According to DFT (LDA), a neutral vacancy on the Sn sublattice (VSn) (site 2 of 2) in ordered Sn1.5Si1.5N4 (C2, monoclinic) (supercell size: 28 atoms, reference: pure elements) (remark: doubtful: it includes the strain energy of another functional's geometry) has a formation energy of 8.74 eV.
At the DFT-r2SCAN level, ZrTiN (C2/m, monoclinic) shows a mean density of states in a window of roughly ±0.4 eV centred on E_F of 0.675 states/eV per atom.
At the DFT-HSE06 level, Pb8Hf4Ti4SeO23 (P1, triclinic) shows an a of 7.765 angstrom, a b lattice parameter of 9.204 angstrom and a cell parameter along the c axis of 9.956 angstrom.
At the optB88-vdW level, Co substituting for Mn in MnAl12 (Im-3) (1 in 4) shows a mean density of states in a window of roughly ±0.4 eV centred on E_F of 0.308 states/eV per atom.
According to r2SCAN+rVV10, Ti substituting for Mn in YMn6Sn6 (P6/mmm) (1 in 18) (remark: doubtful: it includes the strain energy of another functional's geometry) has an energy of substitution of -0.71 eV.
At the DFT-PBEsol level, a (110)-oriented Fe2PtPdNi2 surface (P4/mmm, tetragonal) (thickness t = 3.7 Å) shows a magnetization M of 1.39 Bohr magnetons per atom.
According to DFT-r2SCAN, Na substituting for Fe in FePt3 (P4/mmm) (1 in 8) has an energy of substitution of 0.54 eV.
At the WC level, a (010)-oriented Ca2CrSbO6 surface (P21/c, monoclinic) (thickness t = 11.0 Å) shows an ionization potential (IP) of 4.53 eV.
At the DFT-PBEsol level, a (11-20)-oriented CoAg3Al3 surface (R3m, rhombohedral) (thickness t = 7.1 Å) (remark: doubtful: the cells may differ in a second way, such as a distortion that only some of them made, so their differences needn't come from the stated change) shows a mean density of states in a window of roughly ±0.2 eV centred on E_F of 0.526 states/eV per atom and a spin polarization near the Fermi level of -24.09 %.
According to optB88-vdW, a (100) film of SrCuO2 (about 9 Å thick, with Zn for the outermost Cu) (remark: doubtful) has a vacuum work function of 2.02 eV.
At the DFT-HSE06 level, Cs8AgAuBr6 (Immm, orthorhombic) shows a formation enthalpy of -1.49 eV atom⁻¹.
At the MGGAC level, the (100) surface of Au5Ag2Al (Pbam) (14.0 Å film) shows a theoretical VBM–CBM gap of 0.00 eV.
According to DFT-HSE06, a (100)-oriented Cd3SnSe4 surface (I-42m, tetragonal) (thickness t = 15.6 Å) has a theoretical VBM–CBM gap of 0.59 eV.
At the DFT-r2SCAN level, a (010)-oriented SrAg2InGa surface (Imm2, orthorhombic) (thickness t = 8.9 Å) shows a surface energy of 0.79 J/m^2.
At the HSE06+D3 level, a 2D form of NbSe2I2 (C2/m, monoclinic) (layer number N = 1) shows a mean NN distance of 2.614 angstrom, a geometric thickness (center to center of the outermost atoms) of 4.347 angstrom, an a of 7.135 angstrom and a b lattice parameter of 12.00 angstrom.
According to DFT-r2SCAN, a (101)-oriented Rb2Hg2SnI4 surface (I4/mmm, tetragonal) (thickness t = 6.3 Å) has a theoretical lowest direct bandgap of 1.446 eV.
At the DFT-HSE06 level, the (101) surface of MgSc4Zr (P4/mmm) (12.4 Å film) shows a vacuum work function of 3.25 eV.
According to DFT-PBEsol, PdNi5 (P-62m, hexagonal) has a volume per atom of 11.2 Å³/atom.
According to DFT-HSE06, O substituting for Cl (OCl) in TlCoBiCl6 (P312, trigonal) (site fraction 1/18) has an a of 6.749 angstrom, a cell parameter along the c axis of 7.069 angstrom, a mean distance between the dopant and its 2 nearest neighbours of 1.975 angstrom and an atomic volume change ΔΩ/Ω_0 of -3.531 %.
At the DFT (LDA) level, SrTa4O11 (P6322, hexagonal) shows a theoretical widest DOS gap near the Fermi level E_F of 3.493 eV and a theoretical HOMO-LUMO energy gap ΔE_HL of 3.493 eV.
According to DFT-HSE06, the (001) surface of Al2V2O7 (C2/c) (4.8 Å film) has an EA of 3.94 eV.
According to DFT-PBEsol, Ni substituting for Cu (NiCu) in Hf4CuP (P4/mcc, tetragonal) (site fraction 1/4) has a mean density of states in a window of roughly ±0.4 eV centred on E_F of 0.821 states/eV per atom.
According to EV93, a 2D form of MnBr2 (P63mc, hexagonal) (layer number N = 1) has an ionization potential (IP) of 5.71 eV.
At the DFT (LDA) level, the (11-20) surface of CsLiHgF6 (P312) (8.2 Å film) (remark: doubtful: the cells may differ in a second way, such as a distortion that only some of them made, so their differences needn't come from the stated change) shows a theoretical lowest direct bandgap of 0.220 eV.